DFT results

Crystal; Space group; System; Theory; Remark; Result
dititanium nitride; R-3m, No. 166; -; PET-OMat-S (machine-learned potential); doubtful: the cell is unstable against strain in DFT; "elastic modulus C11 297.9 GPa; elastic modulus C12 84.61 GPa; elastic modulus C13 72.84 GPa; elastic modulus C33 283.2 GPa; elastic modulus C44 8.43 GPa"
WTe2; R3m; -; PBEsol on HSE06 bands with spin–orbit coupling; -; "hole drift mobility μp (⊥ c, T = 300 K) 786.7 cm² V⁻¹ s⁻¹; μh along c at 300 K 3.816 cm² V⁻¹ s⁻¹; average hole mobility in the strained plane at 300 K 786.7 cm² V⁻¹ s⁻¹; mobility of holes along the normal to the strained plane at T = 300 K 3.816 cm² V⁻¹ s⁻¹"
Li2IrIn; F-43m; -; DFT (PBEsol); -; "density of electronic states g(E) within roughly 0.2 eV on either side of the Fermi level 0.312 states/eV per atom; average vF 7.959 10⁵ m/s; polarization-averaged intraband plasma energy 6.049 eV; direction-averaged ρλ 11.38 10⁻¹⁶ Ω m²"
InZnSc2; Fm-3m, No. 225; -; HSE06 hybrid DFT; -; atomic volume 20.7 A^3/atom
HfSnSi2O8; Cmm2, No. 35; -; mTASK; -; average electron effective mass 0.43 m₀
NbCsNa2O4; I-42m, No. 121; -2% biaxial strain in the (001) plane; HISS; -; atomic volume 17.6 A^3/atom
Mg2Zn3S4Te; R3m; -; r²SCAN+SOC; -; computed direct band gap 0.430 eV
AlIn4Sb5; Imm2, No. 44; -; r2SCAN meta-GGA; -; hole eff. mass (directional harmonic avg.) 0.069 m₀